Calculated properties

Q: What does r²SCAN+rVV10 give for lone tungsten adatom on suspended monolayer 1H-WS2 with one oxygen dopant replacing an S atom of the upper face (remark: not checked against measurements; assumes that the spin changes freely; a lower state that displaces an atom of the sheet isn't counted)?
A: The barrier to pass through the sheet from its deepest site is 3.80 eV.

Task: estimate the r²SCAN+rVV10 result for Ir adatom on free-standing 1L 1H-MoSe2 with one V_Mo point defect (remark: not checked against measurements; leaving the opening costs more).
Answer: barrier to pass through the sheet from its deepest site 4.52 eV